Calculated properties

CaGeVO₅ (#15) by r²SCAN+U shifted to the HSE06 gap -> long-wavelength index of refraction 2.04, ε_∞ 4.14, refractive index at 589 nm 2.12, long-wavelength birefringence 0.282, birefringence at 589 nm 0.368, energy at which direct absorption first reaches 1 per micrometre 2.72 eV
Ca₂MgV₂O₈·2H₂O (#2) by r2SCAN -> conduction-band effective mass 5.40 m_0
BaFeGe₃ (#107) by r²SCAN+SOC -> MAE per unit volume -1.08 MJ/m³, magnetocrystalline anisotropy energy -0.72 meV per magnetic atom
Nb₂WB₂ (#127) by r2SCAN -> real part ε_1 of the complex permittivity for 633 nm light 4.0, imaginary part of the relative permittivity at 633 nm 24
Tl3Mg2CdF9 (P-3m1) by r2SCAN -> conduction-band effective mass 0.56 m_0
AgAuSb₄ (#14) by r²SCAN+rVV10 -> Fermi-level density of states 0.41 per eV per atom
YMoF6 (R-3) by r²SCAN+U -> K_0 6 GPa
YbGa4Ge2 (I4cm) by r2SCAN -> shortest Ga–Ge distance 2.45 Å, minimum Ga–Ga interatomic distance 2.52 Å, shortest Yb–Ge distance 2.89 Å
SrNb₆Sn₆ (#191) by r2SCAN -> V_zz(Sr) -2.08 ×10²¹ V/m², quadrupole asymmetry parameter for strontium 0.00, magnitude of C_Q(Sr) 15.4 MHz, highest ν_NQR(Sr) 2.56 MHz, V_zz(Nb) 10.6 ×10²¹ V/m², quadrupole asymmetry parameter for niobium 0.89
Zr₂Pd₂GaBi (#122) by r2SCAN -> V_zz(Zr) 3.43 ×10²¹ V/m², quadrupole asymmetry parameter for zirconium 0.93, magnitude of C_Q(Zr) 14.6 MHz, highest ν_NQR(Zr) 3.91 MHz, V_zz(Ga) -1.18 ×10²¹ V/m², quadrupole asymmetry parameter for gallium 0.00
Sr2Pd9Al16 (Immm) by r2SCAN -> shortest Pd–Al distance 2.48 Å, shortest Sr–Pd distance 3.33 Å
AgZn₆Al (#123) by r2SCAN -> reflectance at 450 nm 74 %, reflectance at 550 nm 88 %, reflectance at 633 nm 90 %, reflectance at 650 nm 90 %